tetragonal strontium hafnate(100) slab (I4/mcm), film thickness 5.8 Å | GGA-PBE | surface formation energy 1.03 J/m²
Ba2ZrS4 (I4/mmm), (100) surface, 4.9 Å film | GGA-PBEsol | mean nearest-neighbour distance 2.632 Å | film thickness t from the outermost nuclear positions 3.375 Å | shortest nearest-neighbor distance 2.405 Å
TaWN2 (tantalum tungsten nitride) (Pmm2), substitutional O on the N site (ON) (next to 6 Ta), 1 out of 12 | r2SCAN+D3(BJ) | density of states within about 0.4 eV of the Fermi energy 0.415 states/eV per atom
Si2CGe (P3m1), neutral Si vacancy (4-fold site), 36-atom cell, from the pure elements | GGA-PBEsol | defect formation enthalpy ΔHf -1.63 eV
ordered HfS1.5Se0.5, neutral vacant S site (VS) (site 1 of 3) in a sheet, 36-site supercell | HSE (remark: doubtful: a hybrid seldom loses a moment, so this one has probably kept a false state from its start) | calculated largest Eg near the Fermi energy 1.864 eV | total magnetization of the cell 0.000 Bohr magnetons | largest atomic spin magnetic moment 0.000 Bohr magnetons
CdZnSnO4 (Imma) | GGA-PBEsol (remark: doubtful: the gap is so narrow that the bands may be inverted) | conduction-band effective mass 0.16 m0
CuZnS4 (P21/c), (001) surface, 8.9 Å film | GGA-PBE | E_vac − EF 5.24 eV
WMo2S6 (tungsten molybdenum sulfide) (Cm), 2D sheet, 2-layer slab | HSE (remark: doubtful) | electron affinity χ 4.11 eV